r2SCAN+U run on NiTi2O5 [Cmcm], (001) surface, ending in half a plane of NiO over O, from the bulk band edges finished: EA = 3.43 eV
r2SCAN meta-GGA run on Rh₃CaB₂(0001) slab [P6/mmm, #191], terminated by half a plane of CaB₂, with 3 Rh beneath finished: surface energy γ = 2.07 J m-2